Formula & Space group & Functional & net spin moment [μB/atom] \\
\hline
Cl1 O9 Pb2 Sb3 & R-3, No. 148 & HSE06+D3 & 0.00 \\
CaSb2Br2 & R-3m & vdW-DF3-opt2 & 0.00 \\
B3 Nb1 O7 & Cmm2, No. 35 & r²SCAN & 0.00 \\
As4 Ga3 Na3 O12 & I-43d, No. 220 & r²SCAN & 0.00 \\
Hf3 S1 Se1 & I4mm, No. 107 & r2SCAN+rVV10 & 0.00 \\
SrHfN2 & P4/nmm & r2SCANh & 0.00 \\
Ge2TeSe & R3m & r²SCAN & 0.00 \\
Al1 Li1 O2 & I41/amd, No. 141 & HSE06 & 0.00 \\